Computed values

- gaseous Ga(C5Me5)Me2, name: dimethyl(pentamethylcyclopentadienyl)gallium: ωB97X-D3(BJ) ZPE 8.026 eV
- amorphous Si3N4 with 4.3 NH2 and 4.3 NH per 100 Å² of surface, reaction N-H* + RuCpEt(CO)2 → N-Ru(C5H5)(CO)2* + C2H6 (RuCpEt(CO)2 = dicarbonyl(cyclopentadienyl)(ethyl)ruthenium), 1.16 nm² slab cell, gas phase at 10 Pa: transition-state theory on optB88-vdW//r2SCAN+rVV10 (remark: r2SCAN+rVV10 missed its lab check on sticking probabilities; its edge-sharing tetrahedra may be unusually reactive; one patch of a glass that a learned potential made; the slab has a lower form; with estimated vibrations) log k (base 10, k in s⁻¹) for the surface reaction from the adsorbed state at 250 °C -8.3
- *CH3N(C)CH2CH2N(CH2)CH3 → *CH3N(C)CH2CH2N(CH)CH3 + *H on the Al/Ni-terminated NiAl(110) facet: RPBE//rev-vdW-DF2 (remark: not checked against measurements) Δ_rE for separately adsorbed species 0.31 eV
- amorphous Ga2O3, O atom (bonded to 3 Ga at 1.82 to 1.91 Å), defect-free, quenched sample 3: r2SCAN with semicore states (remark: such values missed their lab check; a learned potential made the glass) oxygen-17 quadrupolar coupling C_Q 3.79 MHz
- third transition state in the aqueous oxidation of the Ge-Si bond of Ge(SiH3)2(OH)-SiH3 (a cluster model of SiGe) by H2O2, 3 further explicit waters, etchant at 1 mol/L, multistep oxidation; at this point: Ge-O forms, O-O breaks and 2 H transfers: ωB97M-V/SMD//B3LYP-D4 Wiberg bond order between the central Ge and the leaving Si 0.20, IAO net charge q(Ge) of the central atom 0.08 e, IAO charge on the leaving Si 0.92 e, Ge-O Wiberg bond order (forming bond) 0.18
- N on O's site in amorphous Ga-Zn oxide (Ga:Zn = 1:5), at an O site originally bonded to Ga at 1.81 Å, Zn at 1.86 Å, Zn at 1.92 Å: DFT (r2SCAN) (remark: a learned potential made the glass; not checked against measurements, and a related check on crystals missed; one site in one model) energy change on filling the oxygen vacancy from ½N2 (charge 0 before and -1 after, Fermi level at the conduction band edge, negative if favourable) 0.66 eV, energy change on filling the oxygen vacancy from ½N2 (charge +2 before and -1 after, Fermi level at the conduction band edge, negative if favourable) 1.09 eV
- interstitial O in a-InGaZnO4 cooled at a rate of 3 K ps⁻¹, at a site where it rests at charge 0 as a peroxide ion, with O bonded to Ga at 2.06 Å, In at 2.37 Å, In at 2.44 Å, and O bonded to Ga at 1.86 Å, In at 2.44 Å, Fermi level at the conduction band minimum, against ½O2: hybrid DFT (HSE06) (remark: a learned potential made the glass; not checked against measurements, and a related check on crystals missed; one site in one model; includes a lasting rearrangement of the glass) charged-state formation energy (q = 0) 0.80 eV
- aqueous cleavage of the Si-O bond of SiH-O at a corner of the cage Si4O6, whose other corners bear H (a cluster model of hydrogen silsesquioxane) by HF with H3O⁺, with 3 extra water molecules treated explicitly, 1 mol L⁻¹ preassembled etchant, via an associative pathway: ωB97M-V/C-PCM//B3LYP-D4 (remark: this method missed its lab check; in ωB97M-V/SMD it lies below a neighboring minimum, so is no barrier from that side) G_rel of the second TS (Si–O bond rupture with 2 H transfers, 25 °C, isolated reactants = 0) 44.6 kJ mol⁻¹
- gas-phase reaction GeEt4 + H2S → GeEt3(SH) + C2H6: ωB97M-V//PBE0-D3(BJ) (remark: not checked against measurements) reaction enthalpy change, ΔH_rxn (298 K) -72.5 kJ mol⁻¹, ΔG (298 K, 1 bar) -76 kJ mol⁻¹, ΔG (500 K, 1 bar) -79 kJ mol⁻¹, ΔG (700 K, 1 bar) -82 kJ mol⁻¹
- the gas-phase dissociation TeHCl⁺ → TeH⁺ + Cl: ωB97M-V//ωB97X-D3(BJ) (remark: not checked against measurements) ΔE_diss(0 K) 2.62 eV
- NH3 attack on an Al(OH)2(H2O)-NHAl(OH)2(H2O) cluster representing AlN with Al–N bond rupture in aqueous medium, 3 additional explicit water molecules, 1 M etchant, pathway in which the metal first binds the incoming group: r2SCAN-D4/SMD//B3LYP-D4 (remark: this method missed its lab check; the change with temperature is unreliable; the metal has fewer neighbors than in many solids, so may react far more easily than its film; the metal may hold too few waters; ωB97M-V's barriers on metals are below measured ones; forms with a further bridge, which can be much lower, were left out) log10 of the pseudo-first-order Eyring rate constant per bond in s⁻¹ at 80 °C and 1 mol/L etchant 3.4
- clean molybdenum (110) surface, triethylaluminium adsorbed on a full inhibitor layer of aniline (bound by aniline → C6H6N* + ½ H2; 2.6 per nm²), cell footprint 1.54 nm²: r2SCAN+rVV10 (remark: not checked against measurements) molecular adsorption energy (negative if bound) -1.13 eV